DFT results

TiN (titanium nitride) (Fm-3m, #225), brittle cleavage on a (100) plane containing an interstitial boron layer, 1 B per 4 primitive 2D cells (2.79 nm⁻²), neutral cell, cleavage plane between layers 2.12 Å apart, both faces expose Ti and N / r²SCAN+rVV10 on r²SCAN geometries (remark: not checked against measurements) / change in work of separation per B solute atom vs. the undoped crystal, without surface relaxation: -1.76 eV / critical stress σc for rigid cleavage, estimated at the r²SCAN peak-stress opening: 30.5 GPa / peak traction change Δσ_max/σ_max,0 relative to the pure crystal (estimated at the r²SCAN peak opening): -10.2 %
TaN (tantalum nitride) (P-6m2, #187), brittle cleavage on a (10-10) plane containing an interstitial boron layer, WC prototype, B coverage 2.95 nm⁻², i.e. 1 B per 4 primitive in-plane cells, charge-neutral supercell, cut through an interplanar gap of 1.70 Å, one face N-terminated and the other Ta-terminated / r²SCAN+rVV10 on r²SCAN geometries (remark: not checked against measurements; r2SCAN probably overstates the clean faces' magnetism) / change in work of separation per B solute atom vs. the undoped crystal, without surface relaxation: -2.31 eV / critical stress σc for rigid cleavage, estimated at the r²SCAN peak-stress opening: 61.0 GPa / peak traction change Δσ_max/σ_max,0 relative to the pure crystal (estimated at the r²SCAN peak opening): -6.2 %